{"formula": "Au₆As₂O₆SeS", "sg": "R3", "xc": "rMS-RPBEl", "remark": "doubtful", "conduction-band effective mass [m_e]": 0.93}
{"formula": "NaAlSbH", "sg": "P63mc", "xc": "CAM-B3LYP", "remark": "without LO-TO splitting", "highest phonon wavenumber at q = 0 (without LO–TO splitting) [1/cm]": 1719}